Compound & Symmetry & System & Method & Plasma energy of the free electrons [eV] \\
\hline
monoclinic NbNa4O4 & P2/c & - & r2SCAN, from the optical spectrum & 2.28 \\
hexagonal In2Au3Tb & P63/mmc & - & r2SCAN, from the optical spectrum & 4.55 \\
hexagonal NdLa2Te3 & P-62m & - & r2SCAN, from the optical spectrum & 1.84 \\
cubic ZnCu3Mg4Ge4 & P-43m & - & r2SCAN+rVV10, from the optical spectrum & 6.12 \\
tetragonal Al5SiAs4 & I-4 & - & r2SCAN, from the optical spectrum & 2.72 \\
rock-salt thorium mononitride & Fm-3m & - & r2SCAN, from the optical spectrum & 6.67 \\
trigonal W12Nb2Ti2La8O51 & P-3 & wavelength: 633, thickness: 10 & r2SCAN, from the optical spectrum & 2.60 \\
tetragonal Ag3Br & I4/mmm & - & r2SCAN, from the optical spectrum & 3.29 \\
cubic Pb3TlMg4 & Im-3m & - & r2SCAN, from the optical spectrum & 7.64 \\
AlTi2O4 & Fd-3m & - & r2SCAN, from the optical spectrum & 1.69 \\
cubic GaIn8Ag3 & Pm-3m & - & r2SCAN, from the optical spectrum & 6.36 \\
cubic GaZnLi2 & P-43m & - & r2SCAN, from the optical spectrum & 6.05 \\
orthorhombic Bi3Li4 & Pmmm & - & r2SCAN, from the optical spectrum & 6.05 \\
trigonal Hf7AlN8 & P3m1 & - & r2SCAN, from the optical spectrum & 5.24 \\
Cu5S2Cl3 & C2 & - & r2SCAN, from the optical spectrum & 2.12 \\
hexagonal Al3ZrC3 & P63/mmc & - & r2SCAN, from the optical spectrum & 4.25 \\
tetragonal Ta4N5 & I4/m & - & r2SCAN, from the optical spectrum & 5.39 \\
trigonal Ti7Mg14O12N9 & P-3m1 & wavelength: 555, thickness: 200 & PBEsol, from the optical spectrum & 2.79 \\
triclinic NbTa5Ti6N14 & P1 & - & r2SCAN, from the optical spectrum & 2.28 \\
trigonal Th4Ca2P5 & P-3m1 & wavelength: 555, thickness: 200 & PBEsol, from the optical spectrum & 3.05 \\
trigonal ZnCu4S5 & P3m1 & - & r2SCAN, from the optical spectrum & 3.00 \\
hexagonal Au3Cs & P-62m & - & r2SCAN, from the optical spectrum & 6.04 \\
BaBiO3 & Pm-3m & - & r2SCAN, from the optical spectrum & 4.06 \\
SrMg3Zn2 & P6/mmm & - & r2SCAN, from the optical spectrum & 5.57 \\
rhombohedral Ti2CN & R-3m & - & r2SCAN, from the optical spectrum & 6.32 \\
beta-pyrochlore W2CsO6 & - & - & r2SCAN, from the optical spectrum & 1.02 \\
hexagonal Ge4Mo3N9 & P63/mmc & - & r2SCAN, from the optical spectrum & 2.11 \\
Mo3O7F2 & Amm2 & wavelength: 555, thickness: 200 & PBEsol, from the optical spectrum & 3.66 \\
trigonal VNiTeBr2 & P-3m1 & wavelength: 555, thickness: 200 & r2SCAN, from the optical spectrum & 2.28 \\
orthorhombic TiB4 & Immm & wavelength: 350, thickness: 10 & PBEsol, from the optical spectrum & 4.43 \\
orthorhombic AlPdGe & Amm2 & - & r2SCAN, from the optical spectrum & 4.66 \\
Sr2LaO3 & Immm & - & r2SCAN, from the optical spectrum & 4.22 \\